{"compound": "LaScAl2O6", "space_group": "P21/c", "method": "PBEsol", "mean distance between the lanthanum site and the 6 closest atoms [angstrom]": 2.536}